First-principles data

Calculations on SrW2H6 in P-1 with a learned potential, on a structure that the potential relaxed and DFT didn't yield a volume of the MLFF-optimized structure without DFT optimization of 8.97 Å^3/atom, a MLIP formation energy (MLIP-relaxed structure, no DFT relaxation) of -0.061 eV per atom and an energy relative to competing phases from a machine-learning potential, on a geometry optimized with the potential but not with DFT of 158 meV per atom.